trigonal Al$_7$ScN$_8$ (P3m1, no. 156) by r2SCAN meta-GGA (remark: without LO-TO splitting) → highest Γ-point phonon frequency 873 cm⁻¹
hexagonal BiCuSr (P6$_3$/mmc, no. 194) by r2SCAN meta-GGA (remark: without LO-TO splitting) → highest Γ-point phonon frequency 158 cm⁻¹
antiperovskite InNi$_3$C by r2SCAN meta-GGA (remark: without LO-TO splitting) → highest Γ-point phonon frequency 541 cm⁻¹
orthorhombic Ni$_2$LuLa$_2$ (Cmmm, no. 65) by r2SCAN meta-GGA (remark: without LO-TO splitting) → highest Γ-point phonon frequency 154 cm⁻¹